Computed values

P substituting for Hf in monoclinic hafnium(IV) oxide (space group P2₁/c, no. 14) (total magnetic moment 0 μB for q = +1 and 1 μB for q = 0, metastable configuration at q = 0) was studied in HISS (remark: one charge is never the lowest (negative U); such values missed their lab check), where its Franck-Condon photoionization energy for electron release from charge 0 equals 2.12 eV. Within HISS, a pair made of an O-site vacancy and an O-site vacancy in InGaZnO₄ (indium gallium zinc oxide) (space group P2/m, no. 10) (no cation disorder, O site with first shell of 2 Ga + 2 Zn at mean distance 1.99 Å and O site with first shell of 2 Ga + 2 Zn at mean distance 1.99 Å, net spin moment 1 μB in charge state +1 and 0 μB in charge state 0, charge state +1 being a metastable configuration) (remark: one charge is never the lowest (negative U); such values missed their lab check) is found to have a Franck-Condon photoionization energy for electron release from charge 0 of 2.27 eV and a vertical transition energy for radiative hole capture, initial charge state 0 of 1.77 eV.